Computed values

Q: What does r²SCAN give for Mg14CuAl (P-6m2)?
A: The shear modulus is 25.3 GPa, the Young modulus is 63.7 GPa, the Poisson ratio is 0.26, the ρ_calc is 2.13 g/cm^3, the B is 44.3 GPa and the elastic anisotropy (universal index) is 0.08.

Task: estimate the r²SCAN result for SrP3 (C2/m).
Answer: shear modulus 29.6 GPa, Young modulus 74.4 GPa, Poisson ratio 0.26, ρ_calc 3.34 g/cm^3, B 50.5 GPa and elastic anisotropy (universal index) 0.89

Task: estimate the r²SCAN result for CoIr4Ga5 (P4/mmm).
Answer: shear modulus 83.4 GPa, Young modulus 223 GPa, Poisson ratio 0.34, ρ_calc 14.5 g/cm^3, B 230 GPa and elastic anisotropy (universal index) 0.10

Task: estimate the r²SCAN result for D023 MnPd3.
Answer: shear modulus 55.3 GPa, Young modulus 149 GPa, Poisson ratio 0.35, ρ_calc 10.5 g/cm^3, B 162 GPa and elastic anisotropy (universal index) 1.6

Task: estimate the r²SCAN result for ZnInF6 (R-3).
Answer: shear modulus 24.1 GPa, Young modulus 55.8 GPa, Poisson ratio 0.16, ρ_calc 4.67 g/cm^3, B 22.5 GPa and elastic anisotropy (universal index) 4.5

Q: What does r²SCAN give for BaIr4In12 (Im-3m)?
A: The shear modulus is 24.4 GPa, the Young modulus is 64.9 GPa, the Poisson ratio is 0.33, the ρ_calc is 6.96 g/cm^3, the B is 63.5 GPa and the elastic anisotropy (universal index) is 14.

Task: estimate the r²SCAN+rVV10 result for La5Sb4Te (Immm).
Answer: shear modulus 33.3 GPa, Young modulus 83.9 GPa, Poisson ratio 0.26, ρ_calc 6.28 g/cm^3, B 58.2 GPa and elastic anisotropy (universal index) 1.7

Task: estimate the r²SCAN+rVV10 result for ZrOTe (P4/nmm).
Answer: shear modulus 37.5 GPa, Young modulus 92.1 GPa, Poisson ratio 0.23, ρ_calc 6.53 g/cm^3, B 38.7 GPa and elastic anisotropy (universal index) 3.8

Q: What does r²SCAN give for Ti4Co2AgIn4 (P2/m)?
A: The shear modulus is 55.6 GPa, the Young modulus is 142 GPa, the Poisson ratio is 0.28, the ρ_calc is 7.52 g/cm^3, the B is 105 GPa and the elastic anisotropy (universal index) is 0.17.

Q: What does r²SCAN give for Cs2GeF6 (Fm-3m)?
A: The shear modulus is 6.9 GPa, the Young modulus is 18.4 GPa, the Poisson ratio is 0.34, the ρ_calc is 4.15 g/cm^3, the B is 18.6 GPa and the elastic anisotropy (universal index) is 0.02.
Experimentally, it has a density of 4.1 g/cm³ (298 K).

Task: estimate the r²SCAN result for CrPd5Se (P4/mmm).
Answer: shear modulus 46.0 GPa, Young modulus 125 GPa, Poisson ratio 0.36, ρ_calc 9.88 g/cm^3, B 148 GPa and elastic anisotropy (universal index) 0.54

Q: What does r²SCAN give for Sr2AuZn3 (Fmmm)?
A: The shear modulus is 16.0 GPa, the Young modulus is 42.9 GPa, the Poisson ratio is 0.34, the ρ_calc is 6.28 g/cm^3, the B is 41.6 GPa and the elastic anisotropy (universal index) is 0.28.